Calculated properties

1. C2H10N2O5 (space group P21212): r2SCAN+D3(BJ) lowest zone-centre optic mode frequency (negative when imaginary) 68.40 cm⁻¹
2. Cd4HgTe2Se3 (space group Cm): GGA-PBEsol (remark: doubtful: it relaxed to a cell whose proportions differ from the given one's by over 8%) lowest zone-centre optic mode frequency (negative when imaginary) 19.04 cm⁻¹
3. MgMn2SSe2 (space group Imm2): GGA-PBEsol (remark: not the ground state) lowest zone-centre optic mode frequency (negative when imaginary) 53.76 cm⁻¹
4. C2H6Cd (space group P21/c): rVV10 lowest zone-centre optic mode frequency (negative when imaginary) 26.05 cm⁻¹
5. CS14 (space group R-3m), under 1.5 GPa pressure: r2SCAN+D3(BJ) lowest zone-centre optic mode frequency (negative when imaginary) 36.37 cm⁻¹
6. Ta2Cd (space group Fmmm): SG4 lowest zone-centre optic mode frequency (negative when imaginary) 60.78 cm⁻¹
7. Ca2Co2Cu (space group Immm): SevenNet-l3i5 (machine-learned potential) (remark: doubtful: it relaxed to a cell whose proportions differ from the given one's by over 8%) lowest zone-centre optic mode frequency (negative when imaginary) 75.83 cm⁻¹
8. Ba2MgF6 (space group I4/mmm): PET-MAD-S 1.6 (machine-learned potential) lowest zone-centre optic mode frequency (negative when imaginary) 82.55 cm⁻¹
9. WAlS4 (space group Pmmm): PET-OMAD-S (machine-learned potential) lowest zone-centre optic mode frequency (negative when imaginary) 36.93 cm⁻¹
10. C10H5FN2 (space group P-1): rVV10 lowest zone-centre optic mode frequency (negative when imaginary) 46.78 cm⁻¹
11. Cu2HgSiSeTe3 (space group P1): PET-OMAD-S (machine-learned potential) lowest zone-centre optic mode frequency (negative when imaginary) 23.66 cm⁻¹
12. CrTa4NbGe6 (space group P2/m): GGA-PBEsol lowest zone-centre optic mode frequency (negative when imaginary) -74.70 cm⁻¹
13. Na2Li4UO6 (space group P-3m1): GGA-PBEsol lowest zone-centre optic mode frequency (negative when imaginary) -177.2 cm⁻¹, direction-averaged optical dielectric constant 3.119, mean long-wavelength refractive index 1.766, birefringence (n_e − n_o) -0.062
14. Pt3Se4 (space group C2/m): MACE-MPA-0 (machine-learned potential) lowest zone-centre optic mode frequency (negative when imaginary) 20.61 cm⁻¹
15. LiScPb2O6 (space group P-31m): MACE-MPA-0 (machine-learned potential) lowest zone-centre optic mode frequency (negative when imaginary) 45.06 cm⁻¹
16. NaGaSSe (space group P3m1): rev-vdW-DF2 lowest zone-centre optic mode frequency (negative when imaginary) -28.09 cm⁻¹
17. Mn2GeIn (space group P4/mmm): DFT-LDA lowest zone-centre optic mode frequency (negative when imaginary) 104.3 cm⁻¹
18. C2H6Zn (space group P21/c), under 2 GPa pressure: MACE-MPA-0+D3(BJ) (machine-learned potential) (remark: doubtful: it relaxed to a cell whose proportions differ from the given one's by over 8%) lowest zone-centre optic mode frequency (negative when imaginary) 37.61 cm⁻¹
19. BaRh3Ni2 (space group P6/mmm): r²SCAN lowest zone-centre optic mode frequency (negative when imaginary) 87.88 cm⁻¹
20. Fe4Co8Al3Si (space group Pm-3m): PET-OMat-S (machine-learned potential) lowest zone-centre optic mode frequency (negative when imaginary) 149.6 cm⁻¹
21. SrAlGeH (space group P3m1): GGA-PBEsol lowest zone-centre optic mode frequency (negative when imaginary) 119.4 cm⁻¹
22. Mn2AlGa (space group P4/mmm): SevenNet-l3i5 (machine-learned potential) lowest zone-centre optic mode frequency (negative when imaginary) 188.0 cm⁻¹
23. Sr3MnO (space group Pm-3m): PET-OMat-S (machine-learned potential) lowest zone-centre optic mode frequency (negative when imaginary) 89.19 cm⁻¹
24. C12H9NOS2 (space group P21/c): r2SCAN+D3(BJ) lowest zone-centre optic mode frequency (negative when imaginary) 18.27 cm⁻¹
25. SrK6F8 (space group R-3): PET-MAD-S 1.6 (machine-learned potential) lowest zone-centre optic mode frequency (negative when imaginary) 51.62 cm⁻¹
26. D022 niobium trialuminide: GGA-PBEsol lowest zone-centre optic mode frequency (negative when imaginary) 174.4 cm⁻¹
27. Cu3AsTe4 (space group Pm): PET-OMat-S (machine-learned potential) lowest zone-centre optic mode frequency (negative when imaginary) 31.23 cm⁻¹
28. Ba4SrCaN2Bi2 (space group Cmmm): SOGGA lowest zone-centre optic mode frequency (negative when imaginary) -48.73 cm⁻¹
29. MnFe3CoNi3 (space group Imm2): MACE-MPA-0 (machine-learned potential) lowest zone-centre optic mode frequency (negative when imaginary) 129.5 cm⁻¹
30. MgHgGe2P4 (space group I-4): PET-OMAD-S (machine-learned potential) lowest zone-centre optic mode frequency (negative when imaginary) 57.54 cm⁻¹
31. C14H10P4 (space group P-1): rVV10 lowest zone-centre optic mode frequency (negative when imaginary) 54.29 cm⁻¹
32. CaPtAl4Ge2 (space group R-3m): PET-OMat-S (machine-learned potential) lowest zone-centre optic mode frequency (negative when imaginary) 70.39 cm⁻¹